Formula & System & Functional & Remark & Result \\
\hline
a-HfO$_{2}$ surface at a coverage of 6.7 OH/nm² & band of the antisymmetric Hf-O stretch of OH bonded to two Hf (one mode per cell) at the reacting site after the step O-H* + HfCl4 → O-HfCl3* + HCl, computational cell 1.2 nm² in area & r2SCAN+rVV10 & one small patch, and a learned potential made the glass; the product may have lower forms & mean bond distance of the stretching bonds 2.124 Å; Cartesian spring constant between the bonded atoms along the internuclear axis 8.2 eV/Å²; contribution of the assigned motion to the band 77 % \\
bare monoclinic ZrO2(-111) & one impact of a neutral 25 eV Ar atom, incident along the normal, on a line that passes 0.79 Å from O 1.2 Å below the top and 1.61 Å from Zr 1.2 Å below the top, slab at 0 K, depths below the host's highest atom, negative above it & r2SCAN molecular dynamics & one trajectory, not a mean & r(projectile–nearest atom) at t = 34.8 fs 1.87 Å; r(projectile–nearest atom) at t = 51.6 fs 2.20 Å; r(projectile–nearest atom) at t = 115.3 fs 2.80 Å; r(projectile–nearest atom) at t = 152.6 fs 2.95 Å; r(projectile–nearest atom) at t = 188.5 fs 3.56 Å; r(projectile–nearest atom) at t = 225.1 fs 4.36 Å \\
single gold adatom at an A-type step, with its square microfacet, on Mg(0001) & - & transition-state theory on RPBE with r2SCAN+rVV10's prefactor & the same calculation in r2SCAN+rVV10 missed its lab check on barriers; the adatom is metastable, as it's lower once it enters or rearranges the surface & k$_{hop}$,down per path (T = 25 °C) 1.5e+09 s⁻¹; k$_{hop}$,down per path (T = 100 °C) 5.9e+09 s⁻¹; k$_{hop}$,down per path (T = 250 °C) 2.9e+10 s⁻¹; k$_{hop}$,down per path (T = 400 °C) 7.2e+10 s⁻¹ \\
unfunctionalized NiAl(110) & ordered monolayer of the carboxylic acid C19H38O2 (R-COOH → RCOO* + ½ H2, R = octadecyl), packing density 3.46 molecules/nm², 2 per supercell & r2SCAN+rVV10 on rev-vdW-DF2 geometries & not checked against measurements & grafting energy per molecule from the vapour onto the ungrafted surface (favourable when negative) -2.93 eV; bare-surface work function Φ$_{0}$ 4.86 eV \\